Simulation summary

With DFT (LDA), we obtain for the (001) facet of TiCuB (space group Cmcm) (film thickness 7.5 Å) a work function Φ of 4.30 eV.

Calculations on the (010) facet of CaCuBi (space group Pnma) (film thickness 9.2 Å) with HISS yield an electron affinity χ of 3.22 eV.

With DFT-r2SCAN, we obtain for a (10-11) surface slab of BaFe<sub>2</sub>H<sub>6</sub> (roughly 9 angstroms thick, using the ordered phase's crystallographic axes, outermost hydrogen atoms replaced by chlorine) (remark: doubtful: the cells may differ in a second way, such as a distortion that only some of them made, so their differences needn't come from the stated change) a work function Φ of 4.88 eV.

With HSEsol, we obtain for AsOF (space group Cc) a computed largest eigenvalue gap in the neighborhood of the Fermi level of 5.439 eV and a computed E<sub>LUMO</sub> − E<sub>HOMO</sub> of 5.439 eV.

With DFT-HSE06, we obtain for the (11-20) facet of Be<sub>2</sub>HgZnTe<sub>4</sub> (space group P3m1) (film thickness 8.3 Å) an ionisation energy of 5.71 eV.

Calculations on the (001) facet of BaMoO<sub>4</sub> (space group P2<sub>1</sub>/m) (film thickness 14.9 Å) with DFT-r2SCAN yield an E<sub>surf</sub> of 0.32 J/m².

With rVV10, we obtain for a two-dimensional structure of CoCl<sub>3</sub> (space group P-31m) (2L) an electron affinity χ of 5.67 eV.

With HSE03, we obtain for selenium-site phosphorus (PSe) (site 1 of 2) in Ba<sub>2</sub>SiSSe<sub>3</sub> (space group P2<sub>1</sub>/m) (with 8.33% phosphorus) a computed largest eigenvalue gap in the neighborhood of the Fermi level of 1.853 eV, a computed E<sub>LUMO</sub> − E<sub>HOMO</sub> of 1.039 eV, a total spin magnetic moment of the cell of 1 μ_B and a largest atomic spin magnetic moment of 0.402 μ_B.

Calculations on the (010) surface of LaY2ScO6 (space group Cm) (3.7 Å film) with DFT-r2SCAN yield an E<sub>surf</sub> of 1.05 J/m².

With DFT (LDA), we obtain for the (110) facet of RbHgF<sub>2</sub>Br (space group P2<sub>1</sub>/m) (film thickness 15.6 Å) an electron affinity χ of 4.14 eV.

Calculations on a neutral native antimony interstitial (Sb<sub>i</sub>) in In<sub>2</sub>Ga<sub>3</sub>AlSb<sub>6</sub> (space group Pm) (24 atoms per supercell, pure elements as reference) with SCAN+rVV10 (remark: doubtful: it includes the strain energy of another functional's geometry) yield a ΔE<sub>f</sub> of 2.74 eV.

With DFT-HSE06, we obtain for a neutral scandium-site vacancy (VSc) (site 2 of 2) in Sc<sub>3</sub>GaAl<sub>2</sub>N<sub>6</sub> (space group P-3m1) (supercell of 48 atoms) (remark: doubtful: the moment doesn't fit the electron count, so bands are partly filled on this k-mesh) a computed largest eigenvalue gap in the neighborhood of the Fermi level of 2.011 eV, a computed E<sub>LUMO</sub> − E<sub>HOMO</sub> of 0.000 eV, a total spin magnetic moment of the cell of 2.5 μ_B and a largest atomic spin magnetic moment of 0.263 μ_B.

With rev-vdW-DF2, we obtain for the (11-20) facet of HfTiPd<sub>4</sub>Al<sub>2</sub> (space group P-6m2) (film thickness 10.6 Å) a work function Φ of 4.65 eV.

Calculations on the (010) facet of Sc<sub>2</sub>CoAs (space group Amm2) (film thickness 10.7 Å) with r2SCAN+rVV10 (remark: doubtful: it includes the strain energy of another functional's geometry) yield an E<sub>surf</sub> of 1.55 J/m².

Calculations on the (10-10) surface of Sc2Au4ZnGa (space group R-3m) (4.0 Å film) with DFT-HSE06 (remark: doubtful: it includes the strain energy of another functional's geometry) yield an E<sub>surf</sub> of 1.15 J/m².

With r2SCAN+SOC, we obtain for the (100) facet of Pt<sub>8</sub>Ge (space group I4/mmm) (film thickness 4.1 Å) (remark: doubtful: it includes the strain energy of another functional's geometry) an E<sub>surf</sub> of 2.11 J/m².